clean Cu(111), reaction Ru(chd)(CO)3 → Ru(chd)(CO)2* + CO* (Ru(chd)(CO)3 = tricarbonyl(1,3-cyclohexadiene)ruthenium) at a full inhibitor layer of acetylacetone (enol) (bound by Hacac → C5H7O2* + ½ H2; 2.7 per nm²), less one molecule per cell,, 10 Pa gas pressure, 1.48 nm² cell by transition-state theory on r2SCAN+rVV10 (remark: not checked against measurements; the inhibitors move aside, over an unknown barrier; with estimated vibrations) -> Arrhenius activation energy of the reaction from the adsorbed state (250 °C) 0.52 eV, log10 of the prefactor of the reaction from the adsorbed state in s⁻¹ (250 °C) 11.5, log10 of the rate constant of the reaction from the adsorbed state in s⁻¹ (250 °C) 6.5, log10 of the reverse rate constant in s⁻¹ (250 °C) 4.7, log10 of the forward rate per site in s⁻¹, ignoring the reverse reaction (250 °C) 4.1
methyl-terminated amorphous SiO2 with residual OH (2.8 Si-CH3 and 1.4 OH per nm²), a model of SiOCH, reaction O-H* + Ir(MeCp)(chd) → O-Ir(chd)* + MeCpH (Ir(MeCp)(chd) = (1,3-cyclohexadiene)(methylcyclopentadienyl)iridium), 10 Pa gas pressure, 1.45 nm² cell by transition-state theory on optB88-vdW//r2SCAN+rVV10 (remark: r2SCAN+rVV10 missed its lab check on sticking probabilities; one patch of a glass that a learned potential made; the slab may have a lower form) -> Arrhenius activation energy of the reaction from the adsorbed state (250 °C) 1.25 eV, log10 of the rate constant of the reaction from the adsorbed state in s⁻¹ (250 °C) 0.6, log10 of the reverse rate constant in s⁻¹ (250 °C) 6.8, log10 of the reaction probability per collision (250 °C) -10.0
a-HfO2 with a surface OH coverage of 6.7 per nm², reaction Hf(NMe2)4 → HfC8H24N4(H)* (in which the surface's O-H bond parts, with what it took from the surface in brackets; Hf(NMe2)4 = tetrakis(dimethylamido)hafnium) at a full inhibitor layer of dichlorodimethylsilane (bound by SiMe2Cl2 + H* → SiC2H6Cl* + HCl; 3.3 per nm²), 10 Pa gas pressure, 1.19 nm² cell by transition-state theory on r2SCAN+rVV10 (remark: not checked against measurements; one patch of a glass that a learned potential made; with estimated vibrations) -> log10 of the prefactor of the reaction from the adsorbed state in s⁻¹ (250 °C) 9.8, log10 of the rate constant of the reaction from the adsorbed state in s⁻¹ (250 °C) 2.5
bare TiN(100) surface, reaction [C2H3O2]* + Mo(CO)6 → [C2H3O2]Mo(CO)5* + CO at a full inhibitor layer of acetic acid (bound by AcOH → C2H3O2* + ½ H2; 5.6 per nm²), less one molecule per cell,, 10 Pa gas pressure, 1.78 nm² cell by transition-state theory on rev-vdW-DF2//r2SCAN+rVV10 (remark: not checked against measurements; an upper limit; with estimated vibrations) -> Arrhenius activation energy of the reaction from the adsorbed state (250 °C) 1.48 eV, log10 of the rate constant of the reaction from the adsorbed state in s⁻¹ (250 °C) -1.2, log10 of the reaction probability per collision (250 °C) -14.5
clean W(110), reaction [C4H9S]* + Mo(PhEt)2 → [C4H9S]Mo(PhEt)* + PhEt (Mo(PhEt)2 = bis(ethylbenzene)molybdenum) at a full inhibitor layer of butanethiol (bound by BuSH → C4H9S* + ½ H2; 6.1 per nm²), less one molecule per cell,, 10 Pa gas pressure, 1.48 nm² cell by transition-state theory on r2SCAN+rVV10 (remark: not checked against measurements; a structure isn't fully relaxed; from a constrained structure, not a true saddle; the final products' energy is unknown; the reference layer relaxed to a lower form; with estimated vibrations) -> log10 of the net rate per site in s⁻¹, ignoring competing reactions (150 °C) -57.7, log10 of the net rate per site in s⁻¹, ignoring competing reactions (250 °C) -47.2, log10 of the net rate per site in s⁻¹, ignoring competing reactions (350 °C) -40.1
clean Ru(0001), HfCl4 adsorbed on a full inhibitor layer of ethanol (bound by EtOH → C2H5O* + ½ H2; 5.7 per nm²), 10 Pa gas pressure, 1.57 nm² cell by transition-state theory on rev-vdW-DF2//r2SCAN+rVV10 (remark: not checked against measurements; it binds more strongly between the inhibitors; with estimated vibrations) -> log10 of the equilibrium fractional coverage by the intact molecule, ignoring reactions (250 °C) -10.4